Computed values

- gallium nitride (GaN), substitutional Fe impurity at the Ga site complexed with a substitutional S impurity at the N site (FeGa–SN), charge 0, spin 2, about Cs symmetry, nucleus: Ga with 4 N at 1.91 to 1.97 Å, 3.23 Å from the atom with the most spin, mean of 2 alike: HSE06 (remark: the isotropic part lacks core polarization) principal ⁶⁹Ga hyperfine value (smallest in size) 10.0 MHz, principal ⁶⁹Ga hyperfine value (middle in size) 10.8 MHz, principal ⁶⁹Ga hyperfine value (largest in size) 12.8 MHz
- gallium arsenide (GaAs), substitutional Si impurity at the Ga site complexed with a Ga vacancy (SiGa–VGa), charge -1, spin 1/2, about C1 symmetry, nucleus: Ga with 4 As at 2.45 to 2.48 Å, 2.45 Å from the atom with the most spin: HSE06 (remark: the isotropic part lacks core polarization) principal ⁶⁹Ga hyperfine value (smallest in size) -30.7 MHz, principal ⁶⁹Ga hyperfine value (middle in size) -43.7 MHz, principal ⁶⁹Ga hyperfine value (largest in size) -47.0 MHz
- beta-gallium oxide (space group C2/m), substitutional Be impurity at the Ga site complexed with a substitutional In impurity at the Ga site (BeGa–InGa), charge +1, spin 1, on the Ga site with 4 O at a mean 1.84 Å and the Ga site with 6 O at a mean 2.00 Å, about C1 symmetry, nucleus: Ga with 6 O at 1.91 to 2.11 Å, 4.19 Å from the atom with the most spin: HSE06 (remark: the isotropic part lacks core polarization) principal ⁶⁹Ga hyperfine value (smallest in size) -16.2 MHz, principal ⁶⁹Ga hyperfine value (middle in size) -16.4 MHz, principal ⁶⁹Ga hyperfine value (largest in size) -16.8 MHz
- zinc-blende Si0.5Ge0.5, substitutional Ga impurity at the Si site complexed with a substitutional Ga impurity at the Si site (GaSi–GaSi), an ordered alloy, charge -1, spin 1/2, about C2v symmetry, nucleus: Ga with 4 Ge at 2.42 to 2.45 Å, part of the defect, 2.44 Å from the atom with the most spin, mean of 2 alike: HSE06 (remark: the cell is far too small for this state; the isotropic part lacks core polarization) principal ⁶⁹Ga hyperfine value (smallest in size) 15.9 MHz, principal ⁶⁹Ga hyperfine value (middle in size) -44.3 MHz, principal ⁶⁹Ga hyperfine value (largest in size) -45.4 MHz
- gallium phosphide (GaP), substitutional Zn impurity at the Ga site complexed with H in an interstitial position (Zn_Ga–H_i), charge -1, spin 1/2, about Cs symmetry, nucleus: Ga with 4 P at 2.34 to 2.37 Å and 1 H at 2.54 Å, 3.85 Å from the atom with the most spin, mean of 2 alike: HSE06 (remark: this charge is never the stable one; the isotropic part lacks core polarization) principal ⁶⁹Ga hyperfine value (smallest in size) 191 MHz, principal ⁶⁹Ga hyperfine value (middle in size) 191 MHz, principal ⁶⁹Ga hyperfine value (largest in size) 203 MHz
- aluminum nitride (AlN), substitutional Ga impurity at the Al site complexed with a N vacancy (GaAl–VN), charge +2, spin 1/2, about Cs symmetry, nucleus: Ga with 3 N at 1.89 to 1.90 Å, part of the defect and with the most spin: HSE06 (remark: the isotropic part lacks core polarization) principal ⁶⁹Ga hyperfine value (smallest in size) 116 MHz, principal ⁶⁹Ga hyperfine value (middle in size) 116 MHz, principal ⁶⁹Ga hyperfine value (largest in size) 236 MHz